Simulation summary

Task: estimate the r2SCAN on HSE06 geometries result for N on O's site next to Ti on In's site in bixbyite In2O3 (Ia-3) (charge +1, spin 1/2, on the In site with 6 O at a mean 2.19 Å, about C1 symmetry, nucleus: In with 6 O at 2.11 to 2.27 Å, 4.18 Å from the atom with the most spin) (remark: this charge is never the stable one; the isotropic part lacks core polarization).
Answer: A_iso(¹¹⁵In) -16.0 MHz and axial hyperfine parameter b for indium-115 (with A∥ = a + 2b) 1.00 MHz

Task: estimate the r2SCAN on HSE06 geometries result for a vacancy of O in InGaZnO4 (P2/m) (Ga and Zn ordered in rows, charge +1, spin 1/2, on the O site with 3 In and 1 Zn at a mean 2.12 Å, about Cs symmetry, nucleus: In with 5 O at 2.12 to 2.22 Å, 3.42 Å from the atom with the most spin, mean of 2 alike) (remark: this charge is never the stable one; the isotropic part lacks core polarization).
Answer: A_iso(¹¹⁵In) 785 MHz and axial hyperfine parameter b for indium-115 (with A∥ = a + 2b) 23.2 MHz

Task: estimate the r2SCAN on HSE06 geometries result for the Va_P–Hᵢ center in ZB indium phosphide (charge +1, spin 1/2, about Cs symmetry, nucleus: In with 3 P at 2.56 to 2.60 Å, with the most spin) (remark: this charge is never the stable one; the isotropic part lacks core polarization; in a test radical the isotropic part was over 25% off the all-electron value).
Answer: A_iso(¹¹⁵In) 2662 MHz and axial hyperfine parameter b for indium-115 (with A∥ = a + 2b) 122 MHz